InW3 [Pm-3n, #223] / HSE12s / lowest zone-center optical phonon frequency (negative if imaginary) 79.06 cm⁻¹
ordered SnCdS0.5TeSe0.5 [Pm, #6] / r²SCAN+rVV10 / lowest zone-center optical phonon frequency (negative if imaginary) 26.71 cm⁻¹
InPO4 [I-4] / MACE-MPA-0 (machine-learned potential) / lowest zone-center optical phonon frequency (negative if imaginary) 102.1 cm⁻¹
BaSe2S [P-42_1m, #113] / r2SCAN meta-GGA / lowest zone-center optical phonon frequency (negative if imaginary) 63.22 cm⁻¹